Formula & Space group & System & Method & Remark & Result \\
\hline
monoclinic InGaZnO4 & P2/m & O-site P, with its cations ordered, on the O site with 2 Ga + 2 Zn neighbours at a mean 2.03 Å, net spin 0 μB at charge +1 and 1 μB at charge 0, in a metastable form at charge +1 & r²SCAN & one charge is never the lowest (negative U); one vibration describes it poorly; from an extrapolated curve; such values missed their lab check & dimensionless Huang–Rhys coupling constant S for the defect relaxing in charge state 0 from its charge +1 geometry 110 \\
diamond cubic Si & Fd-3m & Nb substitutional, net spin 0 μB at charge +1 and 1 μB at charge 0 & r²SCAN & one vibration describes it poorly; such values missed their lab check & dimensionless Huang–Rhys coupling constant S for the defect relaxing in charge state +1 from its charge 0 geometry 19; effective mode energy in charge state +1, one-dimensional +1/0 configuration coordinate 16 meV; dimensionless Huang–Rhys coupling constant S for the defect relaxing in charge state 0 from its charge +1 geometry 21; effective mode energy in charge state 0, one-dimensional +1/0 configuration coordinate 14 meV \\
monoclinic HfO2 & - & interstitial O, net spin 1 μB at charge +1 and 0 μB at charge 0 & HSE06 & one vibration describes it poorly; from an extrapolated curve; such values missed their lab check & dimensionless Huang–Rhys coupling constant S for the defect relaxing in charge state +1 from its charge 0 geometry 45 \\
sapphire (Al2O3) & - & interstitial C atom, net spin 0 μB at charge +4 and 1 μB at charge +3, in a metastable form at charge +3 & r²SCAN & the same atoms are lower as another defect; an unsure charge correction; one vibration describes it poorly; from an extrapolated curve; such values missed their lab check & dimensionless Huang–Rhys coupling constant S for the defect relaxing in charge state +3 from its charge +4 geometry 88 \\
hexagonal GaN & - & Ga antisite on the N site, net spin 1 μB at charge +3 and 2 μB at charge +2, in a metastable form at charge +2 & r²SCAN & one charge is never the lowest (negative U); a lower electronic state was found; one vibration describes it poorly; such values missed their lab check & dimensionless Huang–Rhys coupling constant S for the defect relaxing in charge state +3 from its charge +2 geometry 24; effective mode energy in charge state +3, one-dimensional +3/+2 configuration coordinate 20 meV; dimensionless Huang–Rhys coupling constant S for the defect relaxing in charge state +2 from its charge +3 geometry 67; effective mode energy in charge state +2, one-dimensional +3/+2 configuration coordinate 20 meV; PL FWHM (0 K, electron capture, initial charge +3) 0.34 eV \\
alpha-quartz SiO2 & - & oxygen–silicon divacancy (V_O–V_Si), net spin 0 μB at charge 0 and 1 μB at charge -1, in a metastable form at charge -1 & HISS & a lower electronic state was found; one vibration describes it poorly; such values missed their lab check & dimensionless Huang–Rhys coupling constant S for the defect relaxing in charge state 0 from its charge -1 geometry 93; effective mode energy in charge state 0, one-dimensional 0/-1 configuration coordinate 43 meV; dimensionless Huang–Rhys coupling constant S for the defect relaxing in charge state -1 from its charge 0 geometry 320; effective mode energy in charge state -1, one-dimensional 0/-1 configuration coordinate 14 meV \\
beta-Si3N4 & - & C–H defect pair (C_Si–H_i), net spin 0 μB at charge -1 and 1 μB at charge -2 & HISS & it has rearranged away from the named sites; one charge is never the lowest (negative U); one vibration describes it poorly; from an extrapolated curve; such values missed their lab check & dimensionless Huang–Rhys coupling constant S for the defect relaxing in charge state -2 from its charge -1 geometry 54 \\
beta-Ga2O3 & - & O-site C, on the O site with 3 Ga neighbours at a mean 1.87 Å, net spin 0 μB at charge 0 and 1 μB at charge -1 & r²SCAN & one vibration describes it poorly; such values missed their lab check & dimensionless Huang–Rhys coupling constant S for the defect relaxing in charge state 0 from its charge -1 geometry 21; effective mode energy in charge state 0, one-dimensional 0/-1 configuration coordinate 63 meV; effective mode energy in charge state -1, one-dimensional 0/-1 configuration coordinate 35 meV \\
hexagonal La2O3 & P-3m1 & La-site Zn, net spin 0 μB at charge -1 and 1 μB at charge -2 & HSE06 & one charge is never the lowest (negative U); one vibration describes it poorly; such values missed their lab check & dimensionless Huang–Rhys coupling constant S for the defect relaxing in charge state -1 from its charge -2 geometry 53; effective mode energy in charge state -1, one-dimensional -1/-2 configuration coordinate 27 meV; effective mode energy in charge state -2, one-dimensional -1/-2 configuration coordinate 18 meV \\
wurtzite AlN & - & N-site Si, net spin 1 μB at charge +4 and 2 μB at charge +3 & HSE06 & it has rearranged away from the named sites; one charge is never the lowest (negative U); an unsure charge correction; one vibration describes it poorly; such values missed their lab check & dimensionless Huang–Rhys coupling constant S for the defect relaxing in charge state +4 from its charge +3 geometry 27; effective mode energy in charge state +4, one-dimensional +4/+3 configuration coordinate 43 meV; dimensionless Huang–Rhys coupling constant S for the defect relaxing in charge state +3 from its charge +4 geometry 54; effective mode energy in charge state +3, one-dimensional +4/+3 configuration coordinate 34 meV; PL FWHM (0 K, electron capture, initial charge +4) 0.47 eV \\